## adsorbate-free Pt(111), surface Pt atom (bonded to 9 Pt, and to C of the adsorbate; 0.3 Å above the adsorbate-free surface's top heavy atom) beside the adsorbed product of the step SiMe3* → SiMe2* + Me* (earlier: SiMe3(NMe2) dissociates at its bond to NMe2), areal coverage of 0.94 per square nanometer
r²SCAN+rVV10 results
remark: the program warned about the relaxation's electronic state; the product may have lower forms
shortest Pt-Pt bond distance: 2.72 Å
longest Pt–Pt bond: 2.97 Å
interatomic distance of the Pt-C bond (substrate to adsorbate): 2.05 Å